Simulation summary

| Crystal | Space group | System | Method | Calculated smallest direct gap [eV] |
|---|---|---|---|---|
| ordered Ge0.25Si0.75C | P3m1 | uniaxial strain ε = -1.5% along [0001] | HSE06@PBE | 4.329 |